First-principles data

We ran r2SCAN on HSE06 geometries on Be replacing Zr (Be$_{Zr}$) in baddeleyite (ZrO$_2$) (charge -1, spin 1/2, about C1 symmetry, nucleus: Zr with 7 O at 2.05 to 2.21 Å, 2.2 Å from the atom with the most spin) (remark: this charge is never the stable one) and found that its quadrupole coupling eQVzz/h of ⁹¹Zr is -29.5 MHz and its net spin on the atom (in its Voronoi cell) is -0.015 electrons.